First-principles data

compound  space group  system  functional  remark  E(2+/0) - E$_{VBM}$ [eV]  E$_{CBM}$ - E(2+/0) [eV]  E(0/-) - E$_{VBM}$ [eV]  E$_{CBM}$ - E(0/-) [eV]  E(-/2-) - E$_{VBM}$ [eV]  E$_{CBM}$ - E(-/2-) [eV]
triclinic P$_{2}$PtSi$_{3}$  P1  Si vacancy (V$_\text{Si}$), at (0.2, 0.74, 0.84), Wyckoff 1a  DD-RSH-CAM  further charges may be stable  0.00  0.80  0.34  0.46  0.67  0.13